[spin-polarized r²SCAN+rVV10 on geometries relaxed without spin] short-circuited TiN(111)/Hf0.5Zr0.5O2(001)/TiN(111) capacitor with a polar Pca2_1 film and Ti-terminated electrodes, single-domain ordered alloy with 8 cation layers, abrupt contacts to rock-salt TiN strained to the film's lattice, zero of polarization at cubic fluorite, polarized away from the top contact, where 1/6 O is added per outermost cation (remark: the same calculation in HSE06 missed its lab check; the film became distorted at an interface): electron barrier Φ_e at the interface with negative bound polarization charge = 0.84 eV, n-type SBH (polarization into the interface) = 0.40 eV